{"formula": "BaGeF4", "sg": "P4/mmm", "xc": "DFT (PBEsol)", "remark": "doubtful: the cell is unstable against strain in DFT", "Young's modulus (Hill average) [GPa]": 44.80, "Poisson's ratio (Hill average)": 0.401}